Computed values

Within a collision-limit estimate on PBE0-D3(BJ), the gas-phase reaction SiEt4 → SiEt3 + Et (remark: not checked against measurements) is found to have an upper-bound log10 k(p→∞) at 200 °C, with k in s⁻¹ of -17.8, an upper-bound log10 k(p→∞) at 300 °C, with k in s⁻¹ of -11.0 and an upper-bound log10 k(p→∞) at 400 °C, with k in s⁻¹ of -6.3.
the gas-phase reaction TaF2(OH)3 → TaF2(OH)2 + OH was studied in a collision-limit estimate on PBE0-D3(BJ) (remark: not checked against measurements), where its upper-bound log10 k(p→∞) at 200 °C, with k in s⁻¹ equals -32.8, its upper-bound log10 k(p→∞) at 300 °C, with k in s⁻¹ equals -23.9 and its upper-bound log10 k(p→∞) at 400 °C, with k in s⁻¹ equals -17.6.
the gas-phase reaction CoCp(CO)2 → CoCp(CO) + CO was studied in a collision-limit estimate on PBE0-D3(BJ) (remark: not checked against measurements), where its upper-bound log10 k(p→∞) at 200 °C, with k in s⁻¹ equals 3.7, its upper-bound log10 k(p→∞) at 300 °C, with k in s⁻¹ equals 6.2 and its upper-bound log10 k(p→∞) at 400 °C, with k in s⁻¹ equals 8.0.
the gas-phase reaction BMe2(CH2tBu) → BMe2 + CH2tBu was studied in a collision-limit estimate on ωB97M(2)//PBE0-D3(BJ) (remark: not checked against measurements), where its upper-bound log10 k(p→∞) at 200 °C, with k in s⁻¹ equals -25.9, its upper-bound log10 k(p→∞) at 300 °C, with k in s⁻¹ equals -17.8 and its upper-bound log10 k(p→∞) at 400 °C, with k in s⁻¹ equals -12.1.